When BaSrRh2Co2Sn4 (Imma) is calculated with BEEF-vdW (remark: doubtful: it includes the strain energy of another functional's geometry), the energy of mixing from BaRhCoSn2 and SrRhCoSn2 in the P4/nmm structure is 1.937 meV/atom.